{"compound": "Mg4Sn2STe5", "space_group": "P3m1", "method": "TM", "remark": "doubtful: it includes the strain energy of another functional's geometry", "enthalpy of formation [eV per atom]": -0.70}
{"compound": "As4BCs6Ga", "space_group": "C2", "method": "HSE", "enthalpy of formation [eV per atom]": -0.46}
{"compound": "ErGa4Sc2", "space_group": "I4/mmm", "method": "GGA-PBEsol", "remark": "doubtful", "enthalpy of formation [eV per atom]": -0.63}
{"compound": "Al5As2N2P", "space_group": "R3m", "system": "ordered, space group R3m, 10% unlike pairs", "method": "SCAN+rVV10", "remark": "doubtful: it includes the strain energy of another functional's geometry", "enthalpy of formation [eV per atom]": -0.65}
{"compound": "PtSSe3Sn", "space_group": "Cm", "method": "LDA", "remark": "doubtful: it includes the strain energy of another functional's geometry", "enthalpy of formation [eV per atom]": -0.42}
{"compound": "Ge2In", "space_group": "I4/mmm", "method": "MACE-MPA-0 (machine-learned potential)", "remark": "doubtful: it relaxed to a cell whose proportions differ from the given one's by over 8%", "enthalpy of formation [eV per atom]": 0.21}
{"compound": "Ca4S3", "space_group": "R-3m", "method": "PET-OMat-S (machine-learned potential)", "enthalpy of formation [eV per atom]": -1.80}
{"compound": "carbon diselenide", "space_group": "P-3m1", "method": "r2SCAN+rVV10", "enthalpy of formation [eV per atom]": 1.44}
{"compound": "Cd6O8Ti", "space_group": "Fm-3m", "method": "SevenNet-0 (machine-learned potential)", "enthalpy of formation [eV per atom]": -1.44}
{"compound": "Zr2N", "space_group": "I41/amd", "method": "MACE-MPA-0 (machine-learned potential)", "enthalpy of formation [eV per atom]": -1.23}
{"compound": "CCrN4Zr4", "space_group": "I4mm", "method": "GGA-PBEsol", "remark": "doubtful", "enthalpy of formation [eV per atom]": -1.45}
{"compound": "Pd2Si3Zr3", "space_group": "Cmcm", "method": "PET-OMat-S (machine-learned potential)", "enthalpy of formation [eV per atom]": -0.96}
{"compound": "Ge2Ir3Pt", "space_group": "P-6m2", "method": "PET-OMat-S (machine-learned potential)", "enthalpy of formation [eV per atom]": -0.04}
{"compound": "Cl4Cs2I2Nb", "space_group": "I4/mmm", "method": "r²SCAN", "enthalpy of formation [eV per atom]": -1.72}
{"compound": "GeSi5V3", "space_group": "C2", "method": "PET-MAD-S 1.6 (machine-learned potential)", "enthalpy of formation [eV per atom]": -0.39}
{"compound": "F5OZr2", "space_group": "I4/mmm", "method": "BEEF-vdW", "enthalpy of formation [eV per atom]": -3.59}
{"compound": "SSe5SiSn2", "space_group": "P3m1", "method": "rVV10", "enthalpy of formation [eV per atom]": -0.25}
{"compound": "Cr2GeSiV12", "space_group": "Fm-3", "method": "vdW-DF2", "enthalpy of formation [eV per atom]": -0.11}
{"compound": "SSb4Se3Te2", "space_group": "R3m", "method": "rev-vdW-DF2", "enthalpy of formation [eV per atom]": -0.22}
{"compound": "NZr3", "space_group": "P6_322", "method": "RPA@r2SCAN", "enthalpy of formation [eV per atom]": -0.97}
{"compound": "HfZnZr4", "space_group": "P4/mmm", "method": "HSE", "remark": "doubtful: it includes the strain energy of another functional's geometry", "enthalpy of formation [eV per atom]": -0.02}
{"compound": "Ag2O6TiW", "space_group": "R3", "method": "LDA", "remark": "doubtful: it includes the strain energy of another functional's geometry", "enthalpy of formation [eV per atom]": -2.02}
{"compound": "Ga2Al2B3P7", "space_group": "R3m", "method": "MACE-MPA-0 (machine-learned potential)", "enthalpy of formation [eV per atom]": -0.22}
{"compound": "GaN2Ti3", "space_group": "P6_3/mmc", "method": "optB88-vdW", "remark": "doubtful: it includes the strain energy of another functional's geometry", "enthalpy of formation [eV per atom]": -1.67}
{"compound": "SSe3Te2Ti3", "space_group": "P3m1", "method": "r2SCAN+D3(BJ)", "enthalpy of formation [eV per atom]": -1.19}
{"compound": "CaZrNi2Sb2", "space_group": "R3m", "method": "SevenNet-0 (machine-learned potential)", "enthalpy of formation [eV per atom]": -0.74}
{"compound": "RhSbSe4", "space_group": "C2/m", "method": "HSE", "remark": "doubtful: it includes the strain energy of another functional's geometry", "enthalpy of formation [eV per atom]": -0.39}
{"compound": "Cs3RbK2Bi2", "space_group": "P3m1", "method": "PET-MAD-S 1.6 (machine-learned potential)", "enthalpy of formation [eV per atom]": -0.52}
{"compound": "Co5Al4", "space_group": "I4/mmm", "method": "PET-OMat-S (machine-learned potential)", "enthalpy of formation [eV per atom]": -0.28}
{"compound": "Hf2S3", "space_group": "C2/m", "method": "HSE", "enthalpy of formation [eV per atom]": -1.70}
{"compound": "MgPb3Se3Te", "space_group": "Pmm2", "method": "LDA", "remark": "doubtful: it includes the strain energy of another functional's geometry", "enthalpy of formation [eV per atom]": -0.58}
{"compound": "AlFeH6K", "space_group": "P312", "method": "LDA", "remark": "doubtful: it includes the strain energy of another functional's geometry", "enthalpy of formation [eV per atom]": -0.35}